Computed values

| compound | symmetry | case | method | remark | E_a for H diffusion (2% H-site vacancies, uMLIP-MD) [eV] |
|---|---|---|---|---|---|
| LiBaH3 | Pm-3m | element: H, temperature: 600, vacancies: 2 | PET-MAD, by classical dynamics | - | 0.44 |
| NaBa2H5 | Cccm | element: H, temperature: 600, vacancies: 2 | PET-MAD, by classical dynamics | the mean slope of a curved Arrhenius plot | 0.29 |